Computed values

* Ba₁₃GeO₁₄ (P2₁/m): r2SCAN magnetic moment 0.00 μ_B/atom
* CuInSiTe₄ (I-4), temperature: 300: r2SCAN lattice thermal conductivity κL in the c direction at 300 K from the phonon BTE with the r2SCAN functional 3.08 W m⁻¹ K⁻¹
* NaTlZn₃O₄ (P2₁/c), temperature: 300: Boltzmann equation in PET-MAD, on a structure that the potential relaxed and DFT didn't relative coherence contribution to the lattice thermal conductivity at 300 K (BTE, machine-learned potential) 48.39 %, MLIP-BTE ratio of four-phonon to total scattering for heat-conducting modes at T = 300 K 10.5 %, Λ at κ_cum/κL = 0.5 (MLP-based phonon BTE, 300 K) 1.8 nm, phonon thermal conductivity along a at 300 K from the BTE with MLIP force constants 0.79 W m⁻¹ K⁻¹, κ_lat along the b axis at 300 K from the phonon Boltzmann equation with a machine-learned potential 0.76 W m⁻¹ K⁻¹, κph ∥ c (300 K, BTE, ML potential) 0.96 W m⁻¹ K⁻¹
* monazite-type NdAsO₄: r²SCAN+rVV10 crystal density 5.96 g cm⁻³, energy above the convex hull of competing phases 14 meV atom⁻¹
* SrHfSe₃ (P6₃/mmc): r²SCAN+rVV10 V/N 27.1 Å³/atom
* ZrPt₃ (P6₃/mmc): r²SCAN+rVV10 bulk modulus B 249 GPa
* CaO2 (Cmce): r2SCAN formation energy -2.13 eV atom⁻¹ [observed: CaO2 (C11, I4/mmm): formation enthalpy -652.7 kJ/mol (298.15 K)]
* HgGaAlSiAs4 (P-421m), (102) surface: r2SCAN IP 5.37 eV
* SrAl2O4 (C2): r2SCAN high-frequency dielectric constant ε∞ 2.76
* Na₂HfF₆ (P-3m1): r²SCAN0 computed energy band gap 9.95 eV
* BaLaCuTe3 (Pnma): HSE06 formation energy -1.54 eV atom⁻¹
* MgGa₂SnAs₄ (I-4), wavelength: 670, thickness: 2500, diameter: 30, bias: 5, gap: HSE06, bands: semilocal: HSE06, with r²SCAN's spin-orbit correction computed absorber energy bandgap (Eg) in the photodiode 0.88 eV
* Ca₂IrO₄ (P-62m): r2SCAN formation energy -2.24 eV atom⁻¹
* AgCu3O2 (R-3m), temperature: 600, bands: hse06, carriers: electrons, doping: 19: strained cells' stresses (r²SCAN+U) P-wave modulus (AMSET input) 102 GPa
* SrNi2As (R-3m): PBEsol bulk modulus B 83 GPa
* Rb₄ThSe₈ (I-4): HSE06 computed smallest valence-to-conduction band separation at the same k-point 2.40 eV, computed fundamental gap including spin–orbit effects 2.35 eV